Computed values

At the GGA-PBEsol level, carbon (C) in Fd-3m, #227 (+1.6% uniaxial strain parallel to [001]) shows a density ρ of 3.502 g/cc, an average nearest-neighbor distance of 1.547 angstrom, a d_min(C–first shell) of 1.547 angstrom, a distance from carbon to the furthest atom in its first coordination sphere of 1.547 angstrom and an average transverse strain of -0.172 %. When unstrained C (diamond, Fd-3m) is measured, the density is 3.51 g/cm³ (type IIa).